DFT results

Crystal  Symmetry  System  Method  Calculated direct gap E$_{g}$,dir [eV]
Cl$_{2}$IIn  #12  -  GW (G₀W₀@PBE)  4.540
CsSe$_{4}$TlY$_{2}$  #187  +1% uniaxial deformation along [0001]  M06-SX  3.003